| compound | space group | system | lab value | theory | remark | result |
|---|---|---|---|---|---|---|
| SiGe | P3m1 | - | - | GGA-PBEsol | - | energy of formation 0.03 eV/atom |
| In3AlN4 | C2/m | - | - | GGA-PBE | - | lattice constant a 10.72 Å; lattice constant b 3.220 Å; lattice constant c 5.615 Å; density 7.438 g/cm³; mean distance to the nearest neighbour 2.204 Å; β of the conventional cell 100.1 ° |
| TaScO$_4$ | P-4m2 | at p = 4 GPa | - | GGA-PBEsol | - | lattice constant a 3.469 Å; lattice constant c 5.095 Å; density 7.852 g/cm³; mean distance to the nearest neighbour 2.011 Å; mean distance from the Sc site to its 8 nearest neighbours 2.203 Å |
| PbHgBaSe$_3$ | P-6 | - | - | PBE0@PBE | - | theoretical smallest direct gap 2.231 eV |
| Ir2NiSi6 | Immm | - | - | MACE-MPA-0 (machine-learned potential) | - | volume 14.9 Å³/atom |
| SnAuAg | I4/mmm | - | - | MACE-MPA-0 (machine-learned potential) | - | energy of formation -0.12 eV/atom |
| NbTaS$_2$Te$_2$ | P-6m2 | (0001)-plane biaxial strain: +3%, cell clamped out of plane | - | r²SCAN+rVV10 | - | density of states within about 0.2 eV of the Fermi level 0.854 states/eV per atom |
| Al$_2$GaInN$_4$ | Pmm2 | - | - | GGA-PBEsol | - | density 5.179 g/cm³; mean distance to the nearest neighbour 1.938 Å; lattice constant a 3.215 Å; lattice constant b 6.469 Å; lattice constant c 4.541 Å; mean distance from the N site to its 4 nearest neighbours 1.976 Å |
| Zn$_3$Mg$_4$O$_7$ | R3m | biaxial ε$_∥$ = -0.5%, (0001) plane | - | PET-OMat-S+D3(BJ) (machine-learned potential) | - | energy relative to the unstrained cell 0.564 meV/atom; mean in-plane stress, positive in tension -1.846 GPa |
| SbO2 | I41/amd | - | Sb2O4 (phase not stated): formation enthalpy -895 kJ/mol (298 K) | SevenNet-0 (machine-learned potential) | - | energy of formation -1.23 eV/atom |
| TiZrPtS$_6$ | - | 2D sheet, +1.5% equibiaxial in-plane strain | - | GGA-PBE | - | ionization energy 6.28 eV |
| CuPt-ordered GaInSb$_2$ | - | - | - | GGA-PBE | - | volume 33.7 Å³/atom |
| Al$_2$YLaO$_6$ | I-42m | -0.8% strain applied along the [100] axis | - | PET-OMat-S (machine-learned potential) | - | energy relative to the unstrained cell 0.591 meV/atom; uniaxial stress, positive in tension -2.251 GPa |
| InRbBr$_4$ | P2$_1$/c | - | - | PET-OMat-S (machine-learned potential) | - | lowest optical phonon at the zone centre (negative if imaginary) -25.96 cm⁻¹ |
| w-BN | - | - | - | r²SCAN | - | mean electron mass 0.41 m_e |
| Pd$_2$BaP$_2$ | P4/mmm | - | - | LAK | - | theoretical band gap 0.00 eV |
| Al$_2$NiRu | P4mm | - | - | MACE-MPA-0 (machine-learned potential) | - | volume 12.9 Å³/atom |
| GaN | P63/mmc | - | GaN (wurtzite, P63mc): density 6.15 g/cm³ (300 K) | rVV10 | - | lattice constant a 3.228 Å; lattice constant c 7.088 Å; density 4.348 g/cm³; mean distance to the nearest neighbour 1.864 Å; shortest distance from N to its first shell of neighbours 1.864 Å; longest distance from N to its first shell of neighbours 1.864 Å |
| InGa3S4 | P3m1 | -1% biaxial strain in the (0001) plane | - | HSE06@PBE | - | theoretical smallest direct gap 2.454 eV |
| Sn5Ge7 | P3 | +3.6% shear strain between [0001] and [11-20] | - | GGA-PBEsol | - | density of states within about 0.4 eV of the Fermi level 0.137 states/eV per atom |
| aragonite-type PbCO$_3$ | - | biaxial ε$_∥$ = -1%, (001) plane | - | GGA-PBE | - | mean electron mass 0.65 m_e |
| YGaAlN3 | P3m1 | - | - | GGA-PBEsol | - | mean electron mass 0.20 m_e |
| Sn$_3$Ba$_2$ | Immm | - | - | GGA-PBEsol | - | energy of formation -0.62 eV/atom |
| Mg3GeO4 | Cm | - | - | MACE-MPA-0 (machine-learned potential) | doubtful: it includes the strain energy of another functional's geometry | energy of formation -2.27 eV/atom |